Calculated properties

the (011) surface of polar orthorhombic (Pca21) HfO2 (polar axis c, with water at a chemical potential of -1.0 eV from a free molecule's energy at 0 K, lowest termination found, mean of both sides, with H⁺ taken off on the polarization's positive face and H⁺ added on its negative one) was studied in r2SCAN+rVV10 (remark: this method missed its lab check), where its surface energy equals 1.20 J/m².
Within r2SCAN+rVV10, the (-101) facet of monoclinic ZrO2 (space group P21/c) (with water at a chemical potential of -1.0 eV from a free molecule's energy at 0 K, lowest termination found) (remark: this method missed its lab check) is found to have a surface energy of 1.08 J/m².
Within r2SCAN+rVV10, the (011) surface of antipolar orthorhombic (Pbca) Hf0.5Zr0.5O2 (long axis a, bare, lowest termination found) (remark: not checked against measurements) is found to have a surface energy of 2.06 J/m².